Simulation summary

crystal, symmetry, system, method, strain energy [meV/atom], "uniaxial stress (+ tensile, − compressive) [GPa]"
GeSi5, No. 156, under uniaxial strain of -1.2% in the [11-20] direction, DFT (r2SCAN), 1.704, -2.199